Computed values

| Crystal | Symmetry | System | Theory | Remark | Result |
|---|---|---|---|---|---|
| α-cristobalite SiO2 | - | V_Si[0] defect, calculated in a cell of 24 atoms | PBEsol | - | total spin moment per cell 4 μB; largest on-site spin moment 0.723 μB |
| Hf2Pd | I4/mmm | (100) surface, 9.8 Å film | BLYP | doubtful: it includes the strain energy of another functional's geometry | surface energy γ 1.68 J/m² |
| Hf4S2Se3Te3 | P3m1 | Nb substituting for Hf (site 3 of 4), 1 in 12 | PBE | doubtful: it includes the strain energy of another functional's geometry | substitution energy E_sub 1.80 eV |
| ordered Sn0.25Ge0.5Si0.25O2 | #35 | V_O[0] defect (next to 2 Ge and 1 Sn), calculated in a cell of 24 atoms | HSE06 | - | calculated largest Eg near the Fermi energy 2.380 eV; calculated HOMO-LUMO energy gap ΔEHL 2.380 eV |
| In2SbBi (010) surface | #11 | 9.7 Å thick | SCAN | doubtful | density of states N(E) averaged over approximately EF ± 0.2 eV 0.320 states/eV per atom |
| Si5C3 | #6 | V_Si[0] defect (site 3 of 5), calculated in a cell of 32 atoms | PBEsol | - | density of states N(E) averaged over approximately EF ± 0.4 eV 0.115 states/eV per atom |
| intermetallic CoNiCu4 | #166 | Co_Ni[0] defect, 24-atom supercell, referenced to the pure elements | PET-OMat-S (machine-learned potential) | - | defect formation enthalpy ΔHf 0.66 eV |
| intermetallic ZrBe5 | #155 | - | PBE | doubtful: the cell and its end members may not have kept one structure | mixing enthalpy (reference states: Be and Zr, both in space group P63/mmc) 348.1 meV/atom |
| SnHfSi2O8 | #119 | Al_Si defect (site 1 of 2), 1-in-6 replacement | PBEsol | - | calculated largest Eg near the Fermi energy 2.820 eV; calculated HOMO-LUMO energy gap ΔEHL 0.000 eV |
| intermetallic YCu2Er (110) surface | #225 | 4.8 Å thick | PBEsol | - | net magnetic moment μ 0.60 μB per atom |
| ordered AlSe0.5S0.5 | #187 | S_i[0] defect, 72-atom supercell, referenced to the pure elements | r²SCAN+D3(BJ) | doubtful: it includes the strain energy of another functional's geometry | defect formation enthalpy ΔHf -1.21 eV |
| Bi3Sb3Se5S4 | - | freestanding sheet | PBEsol+D3(BJ) | - | E_vac − E_CBM 5.18 eV |